Computed values

* Fe<sub>2</sub>CoPdNi<sub>2</sub> intermetallic, (100) slab, film thickness ~11 Å, plane indexed on the ordered lattice, Ir replacing the outermost Ni atoms: HSE12s (remark: doubtful) work function φ 4.55 eV
* orthorhombic WP, (010) facet, slab thickness = 4.8 Å: r2SCAN+SOC work function φ 4.69 eV
* YMnNiGe2 in I-4m2, (100) surface, 8.0 Å film: DFT (r2SCAN) work function φ 4.15 eV
* niobium silicide Nb<sub>3</sub>Si<sub>2</sub> in P4/mbm, (101) facet, slab thickness = 9.3 Å: DFT-PBEsol work function φ 3.91 eV
* NiAl<sub>5</sub> intermetallic, (110) slab, approx. thickness 8 Å, Cu instead of the outermost Al: DFT (LDA) work function φ 4.74 eV
* Sr<sub>2</sub>CaAu intermetallic in Pnma, (110) facet, slab thickness = 9.4 Å: r2SCAN+D3(BJ) work function φ 2.64 eV
* titanium iron nitride Ti<sub>3</sub>FeN in Cmcm, (110) facet, slab thickness = 8.6 Å: DFT-PBEsol work function φ 3.10 eV
* CoPtNi<sub>3</sub> intermetallic in I4mm, (110) facet, slab thickness = 3.6 Å: hybrid DFT (HSE06) work function φ 4.83 eV
* Sr<sub>3</sub>In<sub>4</sub>Ga<sub>2</sub> intermetallic in C2/m, (010) facet, slab thickness = 9.7 Å: DFT-PBEsol work function φ 3.66 eV
* BaCa in P4/nmm, (001) surface, 9.0 Å film: DFT (LDA) work function φ 0.71 eV
* LaPtAuAl2, (100) film, about 9 Å thick (on the ordered crystal's own axes), with Ga for the outermost Al: DFT-PBEsol work function φ 3.94 eV
* Ca2AgN(110) slab in Cmcm, 10.4 Å film: DFT-PBEsol work function φ 2.57 eV
* CoNiCu<sub>2</sub> intermetallic in P-6m2, (11-20) facet, slab thickness = 3.7 Å: DFT (r2SCAN) work function φ 4.42 eV
* chromium tantalum carbide CrTaC<sub>2</sub> in P4/mmm, (110) facet, slab thickness = 6.5 Å: hybrid DFT (HSE06) (remark: doubtful) work function φ 4.35 eV
* Nb, (001) slab, approx. thickness 14 Å, Mo instead of the outermost Nb: HSE12 work function φ 4.42 eV
* V<sub>4</sub>Pd<sub>5</sub> intermetallic in I4/mmm, (001) facet, slab thickness = 7.4 Å: DFT-PBEsol work function φ 4.51 eV
* FeAlGe in P4/nmm, (001) surface, 5.5 Å film: DFT-PBEsol work function φ 4.16 eV
* tantalum rhodium silicide TaRhSi in Pnma, (100) facet, slab thickness = 9.5 Å: DFT (r2SCAN) work function φ 4.78 eV
* Co<sub>2</sub>Pd<sub>3</sub>Ni intermetallic in P3m1, (11-20) facet, slab thickness = 7.9 Å: DFT-PBEsol work function φ 4.77 eV
* Pt<sub>8</sub>Pd intermetallic in I4/mmm, (110) facet, slab thickness = 11.7 Å: r2SCAN+SOC work function φ 5.67 eV
* U3Si in I4/mcm, (101) surface, 9.7 Å film: r2SCAN+D3(BJ)-ATM work function φ 3.47 eV
* SrLaAgIn intermetallic, (110) slab, approx. thickness 8 Å, Ga instead of the outermost In: DFT-PBEsol work function φ 3.01 eV
* cerium cobalt antimonide CeCoSb<sub>2</sub> in P4/nmm, (101) facet, slab thickness = 11.8 Å: DFT-PBEsol work function φ 4.38 eV
* Ti<sub>2</sub>VSi<sub>2</sub>Ge in Cmmm, (010) facet, slab thickness = 10.7 Å: DFT (r2SCAN) work function φ 3.84 eV
* USbSe in P4/nmm, (100) facet, slab thickness = 6.1 Å: DFT (r2SCAN) work function φ 4.21 eV
* Pd<sub>2</sub>AsSe in P2<sub>1</sub>/c, (001) facet, slab thickness = 5.7 Å: r2SCAN+rVV10 work function φ 5.07 eV
* IrCo intermetallic in Pnma, (010) facet, slab thickness = 8.4 Å: HISS work function φ 4.93 eV
* Ta9Nb2 in C2/m, (110) surface, 8.9 Å film: rev-vdW-DF2 work function φ 4.36 eV
* In3Se2S2 in C2/m, (001) surface, 13.3 Å film: r2SCAN+SOC work function φ 4.62 eV
* Pt<sub>2</sub>Pd<sub>3</sub>Zn<sub>2</sub> intermetallic in C2/m, (100) facet, slab thickness = 13.1 Å: hybrid DFT (HSE06) work function φ 4.78 eV
* CoAsS in Pmn2<sub>1</sub>, (010) facet, slab thickness = 18.1 Å: HISS (remark: doubtful: this k-mesh is coarse for a metal) work function φ 4.84 eV
* NdCo2B2(100) slab in I4/mmm, 3.5 Å film: DFT-PBEsol work function φ 3.05 eV